Computed values

When C14H32B2CoO18 (space group P-1, triclinic) is calculated with r2SCAN+rVV10, the volume is 8 Å³ per atom.

We ran r2SCAN+U on Mg2MnO6Sb (space group P2_1/m, monoclinic) and found that its formation energy per atom is -2.3 eV per atom.

We ran r2SCAN on Hf2Pd3Sc (space group P4/mmm, tetragonal) and found that its Sc 3d contribution to N(EF) in states per eV per Sc atom is 0.93, its Hf 5d contribution to N(EF) in states per eV per Hf atom is 1.17 and its Pd 4d contribution to N(EF) in states per eV per Pd atom is 0.27.

When Ag2Ca2LaSn2 (space group R-3m, rhombohedral) is calculated with r2SCAN, the perceptual lightness L* is 77, the a* is -8, the color parameter b* is 8 and the CIELAB chroma C* is 11.